Calculations on the step from cyclo[C(C(CH2)2)CH(O)CHC(CH)CHCH]* and O* (initial state) to cyclo[C(C(CH2)2)CH(O)CHC(C)CHCH]* and OH* (final state) on the Ru(0001) facet with r2SCAN+rVV10//rev-vdW-DF2 (remark: not checked against measurements) yield a ΔE_rxn (species adsorbed separately) of 0.50 eV.